## Sr2MgPt2Sn3 [Cm, No. 8], Cd_Sn defect (site 3 of 3), on 1 of 12 sublattice sites
HSE12s results
density of states within about 0.4 eV of the Fermi level: 0.355 states/eV per atom

## α-ZrI2 [P21/m], sheet, 4 layers
rVV10 results
electron affinity: 3.88 eV